In4BiSb3 (P-43m); LAK (remark: doubtful: it includes the strain energy of another functional's geometry); E_mix (ref. InSb and InBi, both F-43m): 5.741 meV/atom
In4Bi3Sb (P-43m); HSE06 (remark: doubtful: it includes the strain energy of another functional's geometry); E_mix (ref. InSb and InBi, both F-43m): 4.032 meV/atom
In2BiSb (P-4m2); MACE-MPA-0 (machine-learned potential); E_mix (ref. InSb and InBi, both F-43m): 3.771 meV/atom